Crystal & System & Functional & Remark & Core-level Ru 3d5/2 binding energy (from the Fermi level, calibrated to one measured line) [eV] & Core-level Ru 3d5/2 binding-energy shift (relative to the substrate's own line) [eV] & Initial-state part of the Ru 3d5/2 shift (relative to the substrate's own line) [eV] & Final-state (screening) part of the Ru 3d5/2 shift (relative to the substrate's own line) [eV] \\
\hline
clean Ru(0001) & surface Ru atom (bonded to 9 Ru, and to 2 C of the adsorbate; 0.1 Å above the adsorbate-free surface's top heavy atom) beside intact adsorbed Mo(C6H6)2, adsorbed at a surface density of 0.99 × 10¹⁴ per cm² & r²SCAN ΔSCF on r²SCAN+rVV10 geometries & its lab check passed, but had no case like this; partly dissociated, with a bond stretched by over 18%; at best metastable, as a reacted form is lower & 279.71 & -0.29 & -0.28 & -0.01 \\